{"formula": "trirutile NiSb2O6", "xc": "r2SCAN+U", "net magnetization [Bohr magnetons per atom]": 0.00}
{"formula": "W3Y2O12", "sg": "No. 2", "case": "gap: HSE06, wavelength: 420, thickness: 500", "xc": "r2SCAN with independent particles and HSE06's gap", "polarization anisotropy of the absorption onset [eV]": 0.17, "abs. coeff. (420 nm) [per μm]": 0.00, "theoretical maximum solar cell efficiency for a film 500 nm thick [%]": 0.0, "high-frequency dielectric constant ε_∞ in the independent-particle approximation": 3.41, "Abbe value": 38.6}